Computed values

With PBEsol, we obtain for A15 Nb3Ge (space group Pm-3n, cubic) (remark: doubtful: the average over energy may be far from the value at the Fermi level itself, and can even change the other way) a mean density of states in a window of roughly ±0.2 eV centred on EF of 1.408 states/eV per atom.
Calculations on rhombohedral Li4RhAg3 (space group R-3m, rhombohedral) with LDA yield a mean density of states in a window of roughly ±0.2 eV centred on EF of 0.295 states/eV per atom.
With LAK, we obtain for cubic Pd3Al (space group Pm-3m, cubic) a mean density of states in a window of roughly ±0.2 eV centred on EF of 0.750 states/eV per atom and a mean Fermi speed of 3.665 10⁵ m/s.
With WC, we obtain for tetragonal NbCo3Ge2 (space group P4/mmm, tetragonal) a mean density of states in a window of roughly ±0.2 eV centred on EF of 0.727 states/eV per atom, an electron spin polarization in an energy window around EF of 6.61 %, a maximum spin magnetic moment on a single atom of 0.424 μB, a magnetocrystalline anisotropy energy (MAE, easy axis positive) of -0.003 meV/atom, a magnetocrystalline anisotropy energy per unit volume (positive values favor an easy axis) of -0.044 MJ/m³ and a local orbital moment on the most magnetic species of 0.020 μB.
Calculations on cubic RhCo3C (space group Pm-3m, cubic) (same cell size and shape as RhCo3N) with HSE06 yield a mean density of states in a window of roughly ±0.2 eV centred on EF of 0.267 states/eV per atom, an electron spin polarization in an energy window around EF of -36.28 % and a maximum spin magnetic moment on a single atom of 2.019 μB.
Calculations on monoclinic Au3Ni4In2 (space group C2/m, monoclinic) with AM05 yield a mean density of states in a window of roughly ±0.2 eV centred on EF of 0.519 states/eV per atom.
With r²SCAN, we obtain for orthorhombic LaZn2GeC (space group Cmcm, orthorhombic) (ε_biax = +1.6% in the (001) plane) a mean density of states in a window of roughly ±0.2 eV centred on EF of 0.407 states/eV per atom, a strain energy per atom of 4.418 meV/atom and an avg. in-plane stress (+ = tension) of 2.451 GPa.
Calculations on trigonal SrCa3Cu4 (space group P3m1, trigonal) (+2% strain along [1-100], no Poisson relaxation) with LDA yield a mean density of states in a window of roughly ±0.2 eV centred on EF of 0.528 states/eV per atom.
Calculations on orthorhombic AgCuCoSn (space group Pmmm, orthorhombic) with optB88-vdW yield a mean density of states in a window of roughly ±0.2 eV centred on EF of 0.730 states/eV per atom and a mean Fermi speed of 3.318 10⁵ m/s.
Calculations on tetragonal CoPd2Zn (space group P4mm, tetragonal) ((001)-plane biaxial strain: +1.5%, cell clamped out of plane) with LDA yield a mean density of states in a window of roughly ±0.2 eV centred on EF of 0.858 states/eV per atom, a mean Fermi speed of 2.913 10⁵ m/s, an electron spin polarization in an energy window around EF of -56.71 %, a maximum spin magnetic moment on a single atom of 1.544 μB, a magnetocrystalline anisotropy energy (MAE, easy axis positive) of 0.111 meV/atom and a magnetocrystalline anisotropy energy per unit volume (positive values favor an easy axis) of 1.354 MJ/m³.
With SCAN, we obtain for Sr2NiTaO6 (space group Fm-3m) a mean density of states in a window of roughly ±0.2 eV centred on EF of 0.134 states/eV per atom, an electron spin polarization in an energy window around EF of 100 % and a maximum spin magnetic moment on a single atom of 1.049 μB.
Calculations on LaAgAuGa2 (space group P4/nmm) with PBEsol yield a mean density of states in a window of roughly ±0.2 eV centred on EF of 0.584 states/eV per atom.
With rev-vdW-DF2, we obtain for trigonal Ta2CrS6 (space group P-31m, trigonal) a mean density of states in a window of roughly ±0.2 eV centred on EF of 0.241 states/eV per atom, an electron spin polarization in an energy window around EF of -84.58 % and a maximum spin magnetic moment on a single atom of 2.249 μB.
Calculations on orthorhombic Hf3AlAs (space group Cmcm, orthorhombic) with HSE06 yield a mean density of states in a window of roughly ±0.2 eV centred on EF of 0.477 states/eV per atom.
Calculations on hexagonal HfZrB4 (space group P6/mmm, hexagonal) (ε_biax = -1% in the (10-10) plane) with LDA yield a mean density of states in a window of roughly ±0.2 eV centred on EF of 0.100 states/eV per atom, a strain energy per atom of 4.054 meV/atom and an avg. in-plane stress (+ = tension) of -6.839 GPa.
Calculations on Fe3Pt2 (space group P-3m1) with PBEsol yield a mean density of states in a window of roughly ±0.2 eV centred on EF of 1.117 states/eV per atom, an electron spin polarization in an energy window around EF of -77.41 %, a maximum spin magnetic moment on a single atom of 2.969 μB and a local orbital moment on the most magnetic species of 0.078 μB.